Computed values

transition-state theory on rev-vdW-DF2//r²SCAN+rVV10 gives the reaction Cl* + BuSH → SBu* + HCl (BuSH = butanethiol) on Cu(100), with half a layer of Cl in fourfold hollows (c(2×2)) (1.01 nm² cell, gas at 10 Pa) (remark: this method missed its lab check on sticking probabilities) an Arrhenius activation energy referenced to the adsorbed state at 250 °C of 1.09 eV, a log10 of the surface reaction rate constant relative to the adsorbed state, k in s⁻¹, T = 250 °C of 0.5, a log10 kr (reverse reaction, kr in s⁻¹) at 250 °C of 3.2 and a log10 of the probability of reaction per gas-surface collision at 250 °C of -13.3.
a collision-limit estimate on CCSD(T)//PBE0-D3(BJ) gives the gas-phase reaction Si(NH2)3(NMe2) → Si(NH2)2(NMe2) + NH2 (remark: not checked against measurements) a log10(k∞,max/s⁻¹) at 200 °C of -32.2, a log10(k∞,max/s⁻¹) at 300 °C of -23.2 and a log10(k∞,max/s⁻¹) at 400 °C of -16.9.